At the DFT-LDA level, Ag4Au4Ga2Sb [C2/m] (remark: doubtful: the cell and its end members may not have kept one structure) shows an enthalpy of mixing ΔH_mix from the C2/m end members Au8Ga2Sb and Ag8Ga2Sb of -28.81 meV per atom.